First-principles data

Sc₂Te (P-3m1) by revTPSS → D(E) averaged from about 0.2 eV below to about 0.2 eV above EF 1.576 states/eV per atom, mean carrier speed at the Fermi energy 1.686 10⁵ m/s